Crystal	Case	Method	Remark	Result
ZrO₂:Ba (Pca2₁, 3.12% cation-site substitution, 1.56% of O sites vacant for charge balance)	εxx = εyy = 0% referred to the polar phase's (111) plane, this phase's own lowest-energy orientation, one SQS realization, Zr₃₁BaO₆₃	r²SCAN+rVV10	-	effective coordination number (ECN) of Ba 7.0; average bond length of Ba 2.600 angstrom; effective coordination number (ECN) of Zr 6.6; average bond length of Zr 2.143 angstrom; effective coordination number (ECN) of O 3.3; average bond length of O 2.143 angstrom
tetragonal (P42/nmc) HfO2 with Ba on 3.12% of the cation sites and compensating vacancies on 1.56% of the O sites	clamped to the polar phase's (111) plane at -3% biaxial strain, in its own lowest orientation, one quasi-random Hf31BaO63 cell	r²SCAN+rVV10	the tetragonal cell is distorted, and is tetragonal only on average	effective coordination number (ECN) of Ba 7.9; average bond length of Ba 2.588 angstrom; effective coordination number (ECN) of Hf 6.6; average bond length of Hf 2.120 angstrom; effective coordination number (ECN) of O 3.4; average bond length of O 2.125 angstrom
Ba-substituted m-phase Hf₀.₅Zr₀.₅O₂ (P21/c) with a Ba cation fraction of 3.12% and a compensating O-vacancy fraction of 1.56%	εxx = εyy = +1% referred to the polar phase's (001) plane, this phase's own lowest-energy orientation, one SQS realization, Zr₁₆Hf₁₅BaO₆₃	r²SCAN+rVV10	-	effective coordination number (ECN) of Ba 5.9; average bond length of Ba 2.561 angstrom; effective coordination number (ECN) of Hf 6.7; average bond length of Hf 2.132 angstrom; effective coordination number (ECN) of Zr 6.6; average bond length of Zr 2.147 angstrom